Crystal & Symmetry & Case & Theory & net spin magnetisation per cell [μ_B] & Maximum site-projected spin moment [μ_B] \\
\hline
Ca2SnO4 & Pbam & Na substituting for Ca, 1 in 8 & BLYP & 1 & 0.159 \\
triclinic Ga$_2$HgSe$_3$Te & P1 & neutral Ga vacancy defect (site 2 of 2), 35-atom simulation cell & DFT (LDA) & 1 & 0.448 \\
orthorhombic HgCdOSe & Pca2$_1$ & Cu substituting for Hg, 1 in every 8 substituted & DFT-HSE06 & 1 & 0.519 \\
rhombohedral Y$_4$Ba$_3$O$_9$ & R3 & Au substituting for Y (site 4 of 4), 25% Au-doped & OFR2 & 2 & 0.799 \\
hexagonal NaO & P6$_3$/mmc & N substituting for O, 1 in every 16 substituted & DFT-r2SCAN & 1 & 0.429 \\
monoclinic Zn$_5$Cd$_2$S$_7$ & Cm & Sb substituting for Cd (site 1 of 2), 1 in every 4 substituted & DFT-r2SCAN & 1 & 0.328 \\
tetragonal ReKO$_4$ & I4$_1$/a & neutral Re vacancy defect, 24-atom simulation cell & optB86b-vdW & 2.999 & 0.653 \\
monoclinic VScO$_4$ & C2/c & Ti substituting for Sc, 1 in every 4 substituted & DFT-PBEsol & 0.954 & 0.499 \\